formula; space group; functional; lattice parameter a [angstrom]; b-axis length [angstrom]; cell parameter along the c axis [angstrom]; crystal density [g/cm3]; mean NN distance [angstrom]
Al3In2As4Sb; Imm2; r2SCAN; 4.203; 21.01; 5.952; 4.626; 2.507